Compound & Space group & Case & Theory & Result \\
\hline
intermetallic ScPd₂Ga & No. 225 & substitutional Pb on the Ga site, with 12.5% lead & HSE06 & density of states within about 0.4 eV of the Fermi level 0.378 states/eV per atom \\
intermetallic Sc₄Rh₂CuZn & No. 166 & neutral Zn-site vacancy, simulation box of 32 atoms & r2SCAN+D3(BJ) & density of states within about 0.4 eV of the Fermi level 0.618 states/eV per atom \\
intermetallic TiTa₃V₈ & No. 156 & - & r2SCAN+rVV10 & density of states within about 0.4 eV of the Fermi level 1.198 states/eV per atom \\
intermetallic BaRhPtIn₂ & No. 129 & - & HSE06 & density of states within about 0.4 eV of the Fermi level 0.385 states/eV per atom \\
BaMnAl3 & Pm-3m & - & HSE06 & density of states within about 0.4 eV of the Fermi level 0.268 states/eV per atom \\
tetragonal diplatinum silicide & - & substitutional Re on the Pt site, 1 in every 16 substituted & HSE12 & density of states within about 0.4 eV of the Fermi level 0.139 states/eV per atom \\
intermetallic NbVMn₂ & No. 123 & - & HSE06 & density of states within about 0.4 eV of the Fermi level 0.239 states/eV per atom \\
intermetallic Zr₂TiRh₃ & No. 71 & neutral interstitial Zr, simulation box of 36 atoms & PBEsol & density of states within about 0.4 eV of the Fermi level 0.658 states/eV per atom \\
intermetallic ZrHf₃TaCo & No. 44 & - & r2SCAN & density of states within about 0.4 eV of the Fermi level 0.875 states/eV per atom; spin polarisation near the Fermi level -2.03 %; largest spin moment on one atom 1.382 μB \\
intermetallic Mg₈ScPt₆ & No. 148 & - & PBEsol & density of states within about 0.4 eV of the Fermi level 0.389 states/eV per atom; shear modulus (Hill average) 40.12 GPa; Young's modulus (Hill average) 105.6 GPa; elastic constant C11 147.8 GPa; elastic constant C12 73.08 GPa; elastic constant C13 62.54 GPa \\
intermetallic Pt₉CuZn₂ & No. 123 & substitutional Ga on the Zn site, 1 in every 8 substituted & HSE06 & density of states within about 0.4 eV of the Fermi level 0.607 states/eV per atom \\
In₅N₂As₂Sb & No. 8 & neutral N-site vacancy (site 1 of 2), simulation box of 30 atoms & r2SCAN & density of states within about 0.4 eV of the Fermi level 0.220 states/eV per atom \\